PBEsol ΔSCF on r2SCAN+rVV10 geometries gives a surface Hf atom (bonded to 6 O; 0.9 Å below the adsorbate-free surface's top heavy atom) beside reacted Si2H6 (split into H5Si2 (on Hf and O) and H (on Hf)) on pristine monoclinic HfO2(001) (at a coverage of 0.95/nm²) (remark: its lab check passed, but had no case like this; the surface is metastable, as it has a lower form; other products may be lower; less sure for a transition metal in a compound) a core-level Hf 4f7/2 binding-energy shift (relative to the substrate's own line) of -0.02 eV.